Calculated properties

With r²SCAN, we obtain for CaMg2AsSb in P3m1 a unit-cell edge length a of 4.506 Å and a lattice constant c of 7.348 Å.
With rVV10, we obtain for a Sc dopant on a Zr site (Sc_{Zr}) (site 1 of 2) in ordered Hf₀.₅Zr₀.₅SeTe in P3m1 (1-in-6 replacement) a ΔE_sub of -0.34 eV.
With HSE, we obtain for the (100) surface of SnTa₈ in I4/mmm (4.9 Å thick film) a density of states within about 0.2 eV of the Fermi energy of 0.518 states/eV per atom.
With r²SCAN, we obtain for a neutral N vacancy in Ti3ZnCN in P-3m1 (48-atom cell) a mean outward relaxation of the nearest neighbours around the defect of 0.056 Å and a largest displacement of a host atom of 0.059 Å.
Calculations on the (11-20) surface of Sr2RhGa in R3m (4.3 Å film) with GGA-PBEsol (remark: doubtful) yield a density of states within about 0.2 eV of the Fermi energy of 0.677 states/eV per atom.
Calculations on the (101̄0) surface of AlPt₂Y₃Mg₃ in P6̄2m (19.3 Å thick film) with HSE (remark: doubtful) yield a density of states within about 0.2 eV of the Fermi energy of 0.597 states/eV per atom.
Calculations on a neutral U vacancy defect (Vac_{U}) in caesium diuranate in C2/m (33-atom host supercell, chemical potentials taken from the elemental phases) with MACE-MPA-0+D3(BJ) (machine-learned potential) yield a ΔEf of 13.78 eV.
Calculations on InAu₄ in I4/m with PET-OMat-S (machine-learned potential) yield a bulk modulus B0 of 110 GPa.